Ni2Cu3 in I4/mmm, (110) surface, 7.0 Å film / PBE / vacuum work function: 4.6 eV
CaGa2As2 in R-3m / PBE / volume: 24 Å³ per atom
CsK3SeS5 in Cm / PBEsol / mass per unit volume: 2.905 g cm⁻³ / average nearest-neighbour interatomic distance: 2.585 Å / lattice parameter a: 10.06 Å / b-axis length: 7.381 Å / c: 7.538 Å / β (conventional cell): 90.89 deg
(0001)-oriented hexagonal close-packed Zn surface, film thickness 16.2 Å / PBEsol / specific surface energy: 0.5 J/m2; vs experimental value: surface energy = 0.575 J/m² (hcp, single crystal, (0001) face, cleavage)